Simulation summary

* gas-phase reaction [BHMe2]2 → 2 BHMe2: PBE0-D3(BJ) (remark: not checked against measurements) dissociation enthalpy at 298 K 115.9 kJ/mol, reaction entropy at 298 K and 1 bar 205 J/(mol K)
* gas-phase reaction [ZnH(OEt)]2 → 2 ZnH(OEt): r²SCAN-D4//PBE0-D3(BJ) (remark: not checked against measurements) dissociation enthalpy at 298 K 163.7 kJ/mol
* the gas-phase reaction Hf2Br8 → 2 HfBr4: r²SCAN+rVV10//PBE0-D3(BJ) (remark: not checked against measurements) dissociation enthalpy at 298 K 23.4 kJ/mol
* gas-phase reaction [AlMeCl2]2 → 2 AlMeCl2: PBE0-D3(BJ) dissociation enthalpy at 298 K 132.6 kJ/mol, reaction entropy at 298 K and 1 bar 175 J/(mol K)
* gas-phase reaction [Mg(SMe)2]2 → 2 Mg(SMe)2: PBE0-D3(BJ) (remark: not checked against measurements) dissociation enthalpy at 298 K 223.8 kJ/mol, reaction entropy at 298 K and 1 bar 210 J/(mol K)
* gas-phase reaction [Lu(OH)3]2 → 2 Lu(OH)3: PBE0-D3(BJ) (remark: not checked against measurements) dissociation enthalpy at 298 K 285.2 kJ/mol, reaction entropy at 298 K and 1 bar 176 J/(mol K)
* the gas-phase reaction [GaCl2(NMe2)]2 → 2 GaCl2(NMe2): r²SCAN-D4//PBE0-D3(BJ) (remark: not checked against measurements) dissociation enthalpy at 298 K 233.5 kJ/mol
* the gas-phase reaction [Y(OtBu)3]2 → 2 Y(OtBu)3: PBE0-D3(BJ) (remark: not checked against measurements) dissociation enthalpy at 298 K 294.0 kJ/mol, reaction entropy at 298 K and 1 bar 273 J/(mol K)
* gas-phase reaction [Cd(OH)2]2 → 2 Cd(OH)2: PBE0-D3(BJ) (remark: not checked against measurements; a structure keeps a stray imaginary mode) dissociation enthalpy at 298 K 130.4 kJ/mol, reaction entropy at 298 K and 1 bar 151 J/(mol K)
* gas-phase reaction [AlH2Me]2 → 2 AlH2Me: ωB97M(2)//PBE0-D3(BJ) (remark: not checked against measurements) dissociation enthalpy at 298 K 142.2 kJ/mol
* gas-phase reaction [Nb(NMe2)5]2 → 2 Nb(NMe2)5: ωB97M-V//PBE0-D3(BJ) (remark: not checked against measurements; the dimer is a loose pair) dissociation enthalpy at 298 K 34.1 kJ/mol, Gibbs energy of reaction at 298 K and 1 bar -27 kJ/mol, Gibbs energy of reaction at 500 K and 1 bar -73 kJ/mol, Gibbs energy of reaction at 700 K and 1 bar -117 kJ/mol
* the gas-phase reaction [InMe2(NEt2)]2 → 2 InMe2(NEt2): r²SCAN-D4//PBE0-D3(BJ) (remark: not checked against measurements) dissociation enthalpy at 298 K 202.8 kJ/mol
* the gas-phase reaction [ZnH2]2 → 2 ZnH2: ωB97M-V//PBE0-D3(BJ) (remark: not checked against measurements) dissociation enthalpy at 298 K 44.4 kJ/mol, Gibbs energy of reaction at 298 K and 1 bar 11 kJ/mol, Gibbs energy of reaction at 500 K and 1 bar -12 kJ/mol, Gibbs energy of reaction at 700 K and 1 bar -34 kJ/mol
* gas-phase reaction [ZnH(NMe2)]2 → 2 ZnH(NMe2): CCSD(T)//PBE0-D3(BJ) (remark: not checked against measurements) dissociation enthalpy at 298 K 159.2 kJ/mol
* gas-phase reaction [Ge(OMe)2]2 → 2 Ge(OMe)2: ωB97M-V//PBE0-D3(BJ) (remark: not checked against measurements) dissociation enthalpy at 298 K 108.9 kJ/mol, Gibbs energy of reaction at 298 K and 1 bar 51 kJ/mol, Gibbs energy of reaction at 500 K and 1 bar 10 kJ/mol, Gibbs energy of reaction at 700 K and 1 bar -30 kJ/mol
* gas-phase reaction [AlI3]2 → 2 AlI3: r²SCAN-D4//PBE0-D3(BJ) dissociation enthalpy at 298 K 97.4 kJ/mol
* the gas-phase reaction Cu3Cl3 → 3 CuCl: r²SCAN+rVV10//PBE0-D3(BJ) (remark: not checked against measurements) dissociation enthalpy at 298 K 606.3 kJ/mol
* gas-phase reaction [InFCl2]2 → 2 InFCl2: r²SCAN-D4//PBE0-D3(BJ) dissociation enthalpy at 298 K 196.9 kJ/mol
* the gas-phase reaction [WH5]2 → 2 WH5: ωB97M-V//PBE0-D3(BJ) (remark: not checked against measurements; unsure, as CCSD(T) disagrees) dissociation enthalpy at 298 K 349.0 kJ/mol, Gibbs energy of reaction at 298 K and 1 bar 290 kJ/mol, Gibbs energy of reaction at 500 K and 1 bar 250 kJ/mol, Gibbs energy of reaction at 700 K and 1 bar 211 kJ/mol
* gas-phase reaction [AgMe]2 → 2 AgMe: ωB97M-V//PBE0-D3(BJ) (remark: not checked against measurements) dissociation enthalpy at 298 K 78.1 kJ/mol, Gibbs energy of reaction at 298 K and 1 bar 44 kJ/mol, Gibbs energy of reaction at 500 K and 1 bar 19 kJ/mol, Gibbs energy of reaction at 700 K and 1 bar -6 kJ/mol
* the gas-phase reaction [ZnCl(OEt)]2 → 2 ZnCl(OEt): r²SCAN-D4//PBE0-D3(BJ) (remark: not checked against measurements) dissociation enthalpy at 298 K 183.2 kJ/mol
* gas-phase reaction [Li(NH2)]2 → 2 Li(NH2): ωB97M(2)//PBE0-D3(BJ) (remark: not checked against measurements) dissociation enthalpy at 298 K 254.6 kJ/mol
* gas-phase reaction [Ba(OiPr)2]2 → 2 Ba(OiPr)2: ωB97M(2)//PBE0-D3(BJ) (remark: not checked against measurements) dissociation enthalpy at 298 K 220.4 kJ/mol
* the gas-phase reaction [Zn(NCO)2]2 → 2 Zn(NCO)2: CCSD(T)//PBE0-D3(BJ) (remark: not checked against measurements) dissociation enthalpy at 298 K 123.6 kJ/mol